Ti₆GeN [R3̄m] by r²SCAN => density of states at the Fermi level 0.44 per eV per atom
Al₅Si [P6̄2m] by r²SCAN => density of states at the Fermi level 0.39 per eV per atom
V6MoCr5 [Cmmm] by r²SCAN => density of states at the Fermi level 1.04 per eV per atom
Pt₂RhBa₆ [Pnnm] by r²SCAN => density of states at the Fermi level 0.60 per eV per atom
GaZn₁₅ [P6̄m2] by r²SCAN => density of states at the Fermi level 0.20 per eV per atom
GaFeMoC [P3̄m1] by r²SCAN => density of states at the Fermi level 0.44 per eV per atom
InVRu₂ [P4/mmm] by r²SCAN => density of states at the Fermi level 0.46 per eV per atom
Ni₃Yb [R3̄m] by r²SCAN => density of states at the Fermi level 1.64 per eV per atom
GaZn₆Ca₂ [P3̄m1] by r²SCAN => density of states at the Fermi level 0.34 per eV per atom
kappa-phase Mo₄Zr₉O₃ by r²SCAN => density of states at the Fermi level 0.62 per eV per atom
Pd₂Sr₂As [C2/m] by r²SCAN+rVV10 => density of states at the Fermi level 0.43 per eV per atom
Y2ZnGa [P4/mmm] by r²SCAN => density of states at the Fermi level 0.68 per eV per atom